According to HSE06 ΔSCF on r2SCAN+rVV10 geometries, a surface Hf atom (bonded to 6 O, and to Cl of the adsorbate; 2.4 Å below the adsorbate-free surface's top heavy atom) beside reacted HCl (split into Cl (on Hf) and H (on O)) on hydroxyl-covered m-HfO2(-111) with terminal OH at 2.3/nm², bridging OH at 2.3/nm² and H2O at 2.3/nm² (surface coverage 0.76 nm⁻²) (remark: its lab check passed, but had no case like this; other products may be lower; less sure for a transition metal in a compound) has a Hf 4f7/2 BE shift from the substrate signal of 0.25 eV.